Computed values

## bulk SiGe (F-43m) in which 1.56% of the germanium sites are occupied by tin (impurity density 3.7×10²⁰ cm⁻³), ordered alloy, neutral dopants in a periodic supercell, undoped r2SCAN lattice parameters, without SOC
LAK on r2SCAN geometries results
remark: not checked against measurements
rms electron–defect scattering matrix element of the dopant multiplied by supercell volume Ω, for q = 0.57 Å⁻¹ at 0.04 eV from the conduction band edge: 11 eV Å³

## ZnO (P63mc) with Al on 2.08% of the Zn sites (8.8×10²⁰ cm⁻³), periodic array of neutral dopants, at the undoped r2SCAN lattice, no spin-orbit coupling
LAK on r2SCAN geometries results
remark: not checked against measurements
rms electron–defect scattering matrix element of the dopant multiplied by supercell volume Ω, for q = 0.60 Å⁻¹ at 1.05 eV from the conduction band edge: 14 eV Å³

## heavily bismuth-doped silicon (Fd-3m, 3.12% of sites substituted, 1.5×10²¹ cm⁻³), neutral dopants arranged periodically, fixed undoped r2SCAN cell, without spin-orbit interaction
LAK on r2SCAN geometries results
remark: not checked against measurements
rms electron–defect scattering matrix element of the dopant multiplied by supercell volume Ω, for q = 1.15 Å⁻¹ at 0.13 eV from the conduction band edge: 61 eV Å³